Simulation summary

When atomically flat, clean C40 TaSi2 (10-11) surface with Si termination (cut with its top layer 0.50 Å above the next (Si/Ta) layer, primitive surface cell) is calculated with PBEsol + spin-orbit coupling + Boltzmann transport (remark: the same calculation in r2SCAN missed its lab check on pure metals), the diffuseness 1 - p of electron scattering (share of drift momentum lost, 0 if specular) is 0.595, the added resistivity times thickness per surface of a thick film (averaged over current directions) is 24.03 μΩ cm nm, the added resistivity times thickness per surface of a thick film (current along [1-210]) is 16.37 μΩ cm nm, the added resistivity times thickness per surface of a thick film (current along [10-1-2]) is 31.70 μΩ cm nm, the diffuseness 1 - p of electron scattering (share of drift momentum lost, 0 if specular) (before relaxation) is 0.581 and the added resistivity times thickness per surface of a thick film (if it were fully diffuse) is 40.36 μΩ cm nm.

We ran ωB97X-D3(BJ) on gaseous InFI2⁻ (doublet, anion of: fluorodiiodoindium) and found that its zero-point energy is 0.067 eV.